At the MACE-MPA-0 (machine-learned potential) level, the point defect Au_Ag in 3C-silver (1 out of 27) shows a substitutional energy of -0.18 eV.
At the DFT-PBE level, Sn substituting for Al in RuAl2 (P4/mmm) (1 in 16) (remark: doubtful: it includes the strain energy of another functional's geometry) shows a substitutional energy of 1.00 eV.
According to DFT (r2SCAN), the point defect Nb_Hf in HfZr4O10 (I4/m) (1 out of 4) (remark: doubtful: it includes the strain energy of another functional's geometry) has a substitutional energy of 3.46 eV.
According to DFT-PBEsol, the point defect Zn_Al in LuAl3 (P6_3/mmc) (1 out of 18) has a substitutional energy of 0.12 eV.